First-principles data

With harmonic transition-state theory on r2SCAN+rVV10//rev-vdW-DF2, we obtain for the reaction RhCp(CO)2* → Rh(cyclo[CCHCHCHCH])(CO)2* + H* on Rh(100) (remark: the same calculation in rev-vdW-DF2 missed its lab check on barriers) a log10 of the reactive sticking coefficient at 300 °C of 0.0.
Calculations on (CH3)2NNH2* → CH3N(CH2)NH2* + H* on Ru(0001) precovered with 2.9 CH2CHCH2/nm² (lateral cell area: 1.02 nm²) with harmonic transition-state theory on optB88-vdW//rev-vdW-DF2 (remark: the same calculation in rev-vdW-DF2 missed its lab check on clean surfaces' barriers; any barrier to entering the layer is left out; may be too fast, as any rise to the separated fragments isn't counted) yield a log10 γ (reaction probability per gas-phase collision with the surface, no blocking by the layer, 300 °C) of -2.3.
With harmonic transition-state theory on RPBE//rev-vdW-DF2, we obtain for MoO$_2$Cl$_2$* dissociation into MoO$_2$Cl* and Cl* on Si-terminated Mo$_3$Si(110) with 17.7 preadsorbed Mo atoms per nm² (1.35 nm² cell) (remark: may be too fast, as any rise to the separated fragments isn't counted) a log10 of the reactive sticking coefficient at 300 °C of 0.0.
With harmonic transition-state theory on r2SCAN+rVV10//rev-vdW-DF2, we obtain for the reaction Si3H8* → SiH3SiHSiH3* + H* on Si-terminated C54-TiSi2(111) precovered with 10.3 CH3 per nm² (1.36 nm² cell) (remark: the same calculation in rev-vdW-DF2 missed its lab check on clean surfaces' barriers; the layer has a lower arrangement that the search missed; the surface itself rearranges; the layer rearranges into a lower form than its reference; may include a further rebuilding of the surface; the barrier may be too low, as DFT didn't follow the whole path) a log10 γ (reaction probability per gas-phase collision with the surface, no blocking by the layer, 300 °C) of -15.4.